First-principles data

The reaction N-H* + Hf(NMe2)4 → N-Hf(NMe2)3* + HNMe2 (Hf(NMe2)4 = tetrakis(dimethylamido)hafnium) on amorphous Si3N4 with 4.3 NH2 and 4.3 NH per nm² (1.16 nm² cell) was studied in ωB97M-V//r2SCAN+rVV10 (remark: r2SCAN+rVV10 missed its lab check on barriers; crowded by its periodic images; its edge-sharing tetrahedra may be unusually reactive; one patch of a glass that a learned potential made; the slab has a lower form), where its transition-state energy (relative to the separated reactants) equals -0.99 eV.
Within rev-vdW-DF2//r2SCAN+rVV10, the reaction [C4H7O]* + HfI4 → I* + [C4H7O]HfI3* at a full inhibitor layer of butanal (bound by butanal → C4H7O* + ½ H2; 3.8 per nm²) on pristine Ru(0001) (in-plane cell area 1.57 nm²) (remark: not checked against measurements; from a constrained structure, not a true saddle; the top may be a constrained point on the way into the layer) is found to have a transition-state energy (relative to the separated reactants) of -0.15 eV.
The reaction O-H* + Mo(C6H6)2 → O-Mo(C6H6)(C6H6·H)* on amorphous SiO₂ surface with an OH density of 4.1 nm⁻² (in-plane cell area 1.45 nm²) was studied in ωB97M-V//r2SCAN+rVV10 (remark: r2SCAN+rVV10 missed its lab check on barriers; a lower path may exist; a structure isn't fully relaxed; one patch of a glass that a learned potential made; the slab has a lower form), where its transition-state energy (relative to the separated reactants) equals 0.07 eV.
The reaction AlEt3 → AlEt2* + Et* (AlEt3 = triethylaluminium) at a full inhibitor layer of aniline (bound by aniline → C6H6N* + ½ H2; 2.0 per nm²) on pristine W(110) (in-plane cell area 1.48 nm²) was studied in optB88-vdW//r2SCAN+rVV10 (remark: not checked against measurements), where its transition-state energy (relative to the separated reactants) equals -1.45 eV, its activation barrier (from the adsorbed state) equals 0.58 eV, its shift of the transition-state energy by the inhibitor (inhibited less uninhibited surface, each at its best site) equals 0.70 eV and its reaction energy (from the separated reactants to the adsorbed products) equals -2.21 eV.